Computed values

| crystal | symmetry | functional | result |
|---|---|---|---|
| LaTaO4 | Cmc21 | DFT-r2SCAN | electron Frohlich coupling 3.49; electron polaron binding 254 meV; electron polaron mass 3.4 m_e; mean longitudinal polar phonon 70 meV |
| Ca2AsPO7 | Cm | DFT-r2SCAN | elastic constant (C46) 24.1 GPa |